{"formula": "TiSnS2Se2", "sg": "P2/m", "xc": "PBE+D3(BJ)", "lattice parameter a [angstrom]": 5.784, "lattice constant b [angstrom]": 3.558, "c [angstrom]": 6.396, "D_calc [g/cm3]": 4.904, "average nearest-neighbor distance [angstrom]": 2.509, "cell angle beta (conventional cell) [°]": 91.19}
{"formula": "Zr₃Ti₂Si₃", "sg": "P6₃/mcm, no. 193", "case": "Hf substituting for Ti, doped with 12.5% hafnium", "xc": "DFT-PBE", "N(E) within ~0.4 eV of E_F [states/eV per atom]": 0.583}
{"formula": "Nb₂AlC MAX phase", "sg": "P6₃/mmc, no. 194", "case": "B substituting for C, doped with 25% boron", "xc": "DFT (LDA)", "N(E) within ~0.4 eV of E_F [states/eV per atom]": 0.376}
{"formula": "D022-TiGa₃", "case": "(100) face, film 3.7 angstroms in thickness", "xc": "DFT (r2SCAN)", "N(E) within ~0.2 eV of E_F [states/eV per atom]": 0.778}
{"formula": "HfTiO4", "sg": "P21/c", "case": "(010) surface, 9.5 Å film", "xc": "DFT-PBE", "average nearest-neighbor distance [angstrom]": 1.899, "film thickness (nucleus to nucleus) [angstrom]": 9.150, "shortest nearest-neighbor distance [angstrom]": 1.815}
{"formula": "ordered NiGe₀.₅Si₀.₅", "sg": "Pmn2₁, no. 31", "case": "(010) face, film 16.0 angstroms in thickness", "xc": "DFT-PBEsol", "calculated band gap [eV]": 0.00}
{"formula": "CsHgF₃", "sg": "P4/mmm, no. 123", "case": "neutral H in an interstitial position, 30-atom simulation cell, +2% equibiaxial strain parallel to (001)", "xc": "DFT-PBEsol", "total magnetic moment per cell [Bohr magnetons]": 1, "max. atomic spin moment m_s [Bohr magnetons]": 0.340}
{"formula": "PbSiCS", "sg": "R3m, no. 160", "case": "nanosheet, 2-layer stack", "xc": "HSEsol", "calculated minimum vertical band gap [eV]": 0.774}
{"formula": "zinc-blende CdSe", "sg": "F4̄3m, no. 216", "xc": "hybrid DFT (HSE06)", "calculated minimum vertical band gap [eV]": 1.601, "measured": "band gap = 1.7 eV (zincblende, 300 K)"}
{"formula": "InAl₂As₃", "sg": "Imm2, no. 44", "case": "Se substituting for As (next to 3 Al and 1 In), doped with 6.67% selenium", "xc": "DFT-PBE", "remark": "doubtful: the k-mesh, or the interpolation on it, may be too coarse", "lattice parameter a [angstrom]": 4.145, "lattice constant b [angstrom]": 12.52, "c [angstrom]": 5.889, "relative change in volume per atom [%]": 0.681}
{"formula": "CeNiAs", "sg": "P6₃/mmc, no. 194", "xc": "DFT-PBEsol", "VRH shear modulus G [GPa]": 53.83, "modulus of elasticity (Hill average) [GPa]": 139.8, "elastic tensor component C11 [GPa]": 205.6, "elastic tensor component C12 [GPa]": 112.7, "elastic tensor component C13 [GPa]": 67.33, "elastic tensor component C33 [GPa]": 158.2}
{"formula": "Hf₃Ti₃Mo₂N₄", "sg": "C2, no. 5", "xc": "PET-OMAD-S (machine-learned potential)", "bulk modulus B [GPa]": 186}
{"formula": "LiSbSe₂", "sg": "P4/nmm, no. 129", "xc": "PBE+D3(BJ)", "formation enthalpy [eV/atom]": -0.63}
{"formula": "WMoSeTe₃", "sg": "P2₁/m, no. 11", "xc": "rev-vdW-DF2", "remark": "doubtful", "conduction-band effective mass [m_e]": 0.53}
{"formula": "ordered W₀.₅Mo₀.₅S₂", "sg": "P6̄m2, no. 187", "case": "Sb substituting for W, substitution level 1/4", "xc": "PBE+D3(BJ)", "substitution energy [eV]": 5.46}
{"formula": "ScIn₃Te₄", "sg": "I4̄2m, no. 121", "case": "(100) face, film 12.4 angstroms in thickness", "xc": "DFT (LDA)", "average nearest-neighbor distance [angstrom]": 2.919, "film thickness (nucleus to nucleus) [angstrom]": 11.24, "shortest nearest-neighbor distance [angstrom]": 2.747}